Computed values

hexagonal La2O3 [P-3m1], C on O's site, charge -2, on the O site with 6 La at 2.73 Å | DFT-r2SCAN (remark: such values missed their lab check, which had only other elements) | initial-state La 3d BE shift vs. the perfect crystal (avg. of 6 atoms, 2.7 Å from defect center): -0.65 eV